polar orthorhombic (Pca21) ZrO2 with Ni on 9.38% of the cation sites and compensating vacancies on 4.69% of the O sites, stress-free, one quasi-random Zr29Ni3O61 cell, lowest unconstrained path found for polarization reversal in 32 formula units | DFT-PBEsol (remark: not checked against measurements; its saddle is one of uniform reversal) | energy barrier for polarization reversal 11.9 meV per formula unit